Formula; Method; Remark; Thermochemical threshold at 0 K [eV]
electron-impact fragmentation of SiOF(OH) gas into the cation SiO(OH)⁺ and the atomic anion F⁻; r²SCAN-D4//ωB97X-D3(BJ); not checked against measurements; 12.16
gas-phase electron-impact dissociative ionization CaCl + e⁻ → Ca⁺ + Cl + 2e⁻; ωB97M-V//ωB97X-D3(BJ); not checked against measurements; 10.21
gas-phase ion-pair formation e⁻ + MoCl(PMe3)2 → Mo(PMe3)2⁺ + Cl⁻ + e⁻; ωB97M-V//ωB97X-D3(BJ); not checked against measurements; 5.33
H⁻ formation via the gas-phase ion-pair process MnH + e → H⁻ + Mn⁺ + e; CCSD(T)//ωB97X-D3(BJ); "not checked against measurements; a ground state's spin is unsure"; 8.24
dissociation of an isolated Sn(O)H molecule into SnH and O⁻ upon capture of a free electron; r²SCAN-D4//ωB97X-D3(BJ); not checked against measurements; 2.35
gas-phase EI fragmentation XeF2 + e⁻ → [XeF]⁺ + F + 2e⁻; r²SCAN-D4//ωB97X-D3(BJ); not checked against measurements; 13.05
gas-phase electron-impact dissociative ionization SbCl2Br + e⁻ → Br⁺ + SbCl2 + 2e⁻; PBE0-D3(BJ)//ωB97X-D3(BJ); not checked against measurements; 14.57
gas-phase dissociative electron attachment e⁻ + SiMe(CF3) → Si(CF3)⁻ + CH3; CCSD(T)//ωB97X-D3(BJ); not checked against measurements; 1.37
the gas-phase dissociative electron attachment e⁻ + WOF4(AsH3) → WF4(AsH3)⁻ (as loosely held pieces) + O; B2GP-PLYP-D3(BJ)//ωB97X-D3(BJ); not checked against measurements; 5.65
the gas-phase dissociative ionization e⁻ + SiMe2Ph → SiMePh⁺ + CH3 + 2 e⁻; r²SCAN-D4//ωB97X-D3(BJ); not checked against measurements; 9.88
the gas-phase dissociative electron attachment e⁻ + MgF(OH) → Mg(OH) + F⁻; ωB97M-V//ωB97X-D3(BJ); not checked against measurements; 2.73
reaction SnCl2(OH)(g) + e⁻ → SnCl(OH)⁻(g) + Cl(g); r²SCAN-D4//ωB97X-D3(BJ); not checked against measurements; 0.83